First-principles data

Crystal, Symmetry, System, Method, Remark, Result
"amorphous multicomponent oxide with In, Ga and Zn cations in a mole ratio of 10:1:1", -, "In atom (bonded to 6 O; 3.53 Å from the defect) at interstitial H (charge -1; as a hydroxyl; nearest metals In at 2.5 Å, In at 2.8 Å, In at 2.8 Å, Ga at 2.8 Å and Zn at 2.9 Å)", LAK on r2SCAN geometries, "such values missed their lab check, which had only other elements; a learned potential made the glass; it may ionize in a larger cell; metals trap two of the electrons, and in HSE06 such forms are almost never as stable as charge +1; includes a lasting rearrangement of the glass", ¹¹⁵In C_Q -104 MHz
"amorphous multicomponent oxide with In, Ga and Zn cations in a mole ratio of 1:3:2", -, "O atom (neighbours Ga at 1.86 Å (which has 3 O), Zn at 2.08 Å (4 O), In at 2.29 Å (6 O), In at 2.47 Å (6 O); 2.44 Å from the defect) at an O vacancy holding one H (charge +1; as H on metal; the missing O was bonded to 1 In and 3 Ga; nearest metals Ga at 1.6 Å, Ga at 2.3 Å, In at 2.4 Å, Ga at 2.5 Å and Ga at 3.1 Å)", r2SCAN meta-GGA, "not checked against measurements; a learned potential made the glass; without the cell's charged background, about 0.2 eV higher per unit of positive charge; with the core hole its sign may differ", "O 1s binding energy shift in the initial-state approximation, relative to the O mean in the pristine film 0.23 eV; initial-state ΔBE(O 1s) vs. the same atom without the defect 0.49 eV"
polar orthorhombic (Pca21) Hf0.5Zr0.5O2 with Pb on 6.25% of the cation sites and compensating vacancies on 3.12% of the O sites, -, "stress-free, one quasi-random Hf15Zr15Pb2O62 cell, uniform polarization reversal with the polar and spacer layers swapping roles", DFT-LDA, the same calculation in r2SCAN+rVV10 missed its lab check; real films switch at far lower fields, "intrinsic coercive field from the maximum slope of the switching path, forward 10.6 MV/cm; theoretical intrinsic coercivity from the steepest slope of the polarization-reversal path, backward 2.1 MV/cm"
glassy Al₂O₃, -, "reaction Al-O + H2S → Al-SH + H-O of one molecule with one Al-O bond, at one 1.88 Å bond selected for low transition-state and product energies, attacked Al coordinated by 5 O, leaving O by 3 Al, Al–O–Al angles of 94° and 131° to the breaking bond", r2SCAN on r2SCAN+rVV10 geometries, not checked against measurements; a learned potential made the glass; other bonds change too; the search is unsure in glasses with a metal, energy of the pre-reaction complex relative to the gas-phase molecule and the bare glass 0.90 eV
α-cristobalite SiO₂(101) surface with 4.9 Si-H groups per nm², -, "reaction Si-H* + MoCl5 → Si-Cl* + MoHCl4, 1.63 nm² periodic slab, gas held at 10 Pa", transition-state theory on rev-vdW-DF2//r2SCAN+rVV10, this method missed its lab check on sticking probabilities, "Arrhenius parameter E_a for the rate constant from the adsorbed state at 250 °C 0.82 eV; log10 k_fwd (k_fwd in s⁻¹, adsorbed reactant) at 250 °C 4.0; log10(k_−1/s⁻¹) for the reverse step at 250 °C 2.6; lg of the reactive collision probability at the surface at 250 °C -10.0"
gas-phase reaction Ta(NEt2)5 + NH3 → Ta(NH2)(NEt2)4 + HNEt2, -, -, ωB97M-V//PBE0-D3(BJ), not checked against measurements; the barrier from the reactants' complex may be much higher, "one-step enthalpic barrier at 298 K, measured from the isolated reactants 32.3 kJ mol⁻¹; ΔG^‡ at 298 K, 1 bar for one step, referenced to isolated reactants 84 kJ mol⁻¹; ΔG^‡ at 500 K, 1 bar for one step, referenced to isolated reactants 118 kJ mol⁻¹; ΔG^‡ at 700 K, 1 bar for one step, referenced to isolated reactants 152 kJ mol⁻¹"
gas-phase dissociative ionization e⁻ + GaMe(tBu) → Ga(tBu) + CH3⁺ + 2 e⁻, -, -, CCSD(T)//ωB97X-D3(BJ), not checked against measurements, thermochemical threshold at 0 K 11.24 eV
InAs, F-43m, "Frank partial of interstitial type, Burgers vector 1/3⟨111⟩, line along ⟨110⟩, fault plane (111), lowest core structure found, dipole array with cores 22 Å apart", LAK on r2SCAN geometries, "the same calculation in HSE06 missed its lab check; the cell has little or no gap, so it may not be converged; bands overlap or are partly filled", "highest occupied electronic state of the two cores, referenced to the bulk valence band edge (bulk E_g = 0.26 eV) 0.46 eV; lowest unoccupied level relative to the bulk VBM (over both cores, bulk band gap 0.26 eV) 0.52 eV"